We ran transition-state theory on rev-vdW-DF2 on r2SCAN+rVV10 geometries on one O atom on free-standing graphene with a Stone-Wales defect (remark: not checked against measurements; bonds of the sheet break open; only between two bound sites, not for getting free; rough, by a factor of ten or more; no tunnelling) and found that its log10 of the hopping rate in 1/s over the barrier through the sheet, from the landing position at 25 °C is -25.5 and its log10 of the hopping rate in 1/s over the barrier through the sheet, from the landing position at 400 °C is -4.0.